First-principles data

ThTlAuSe3 [Cmcm]
functional: DFT-r2SCAN
onset of strong absorption (10 per μm): 2.433 eV
reflectance at 589 nm: 32.93 %
refractive index at 589 nm: 3.684
extinction coefficient at 589 nm: 0.173
refractive index at 193 nm: 1.875
extinction coefficient at 193 nm: 1.719

InGa3PAs3 [P3m1], Se(P) defect, 1 in 4
functional: DFT-r2SCAN
remark: doubtful
substitution energy: 0.31 eV

Li2ScSbS4 [P2/m]
functional: DFT-PBEsol
hole mass (harmonic mean over directions): 0.283 m_e
shear modulus (Hill average): 34.29 GPa
Young's modulus (Hill average): 84.92 GPa
highest zone-centre vibration of the computed cell: 327.1 cm⁻¹
Poisson's ratio (Hill average): 0.238
longitudinal speed of sound in a polycrystal: 5.380 km/s

MgSc2O [R3m]
functional: v2-sregTM
calculated band gap: 0.00 eV

Sc5SiSe4 [I4/m], (100) surface, 17.1 Å film
functional: HSEsol
calculated band gap: 0.00 eV

YScO4 [Cm]
functional: SevenNet-0 (machine-learned potential)
volume: 12.1 Å³/atom

Cu2ZnSnO4 [Pmm2], In(Cu) defect (site 1 of 2), 1 in 8
functional: r²SCAN+D3(BJ)
remark: doubtful: the cells may differ in a second way, such as a distortion that only some of them made, so their differences needn't come from the stated change
lattice constant a: 5.316 Å
lattice constant b: 10.95 Å
lattice constant c: 4.005 Å
change in volume per atom: -3.384 %

La2Pd2Au3 [C2/m]
functional: PET-OMAD-S (machine-learned potential)
formation energy: -0.76 eV/atom

TaNb2Si4Ge2 [P1]
functional: DFT-HSE06
density of states within about 0.4 eV of the Fermi level: 0.254 states/eV per atom
energy of mixing from TaNb2Ge6 and TaNb2Si6 in the C222 structure: 17.93 meV/atom

HfSn3O8 [Cm], Va(O)^0 defect (site 6 of 8), 36-atom cell, from the pure elements
functional: OFR2
remark: doubtful: it includes the strain energy of another functional's geometry
formation energy: 4.02 eV

FeMnAl2 [P4/mmm], Pt(Fe) defect, 1 in 8
functional: DFT-r2SCAN
remark: doubtful: the cells may be in different spin or electronic states, so their differences needn't come from the stated change
substitution energy: -2.24 eV

Ti2WCu(110) [P4/mmm], 4.5 Å film
functional: DFT-PBEsol
density of states within about 0.2 eV of the Fermi level: 0.963 states/eV per atom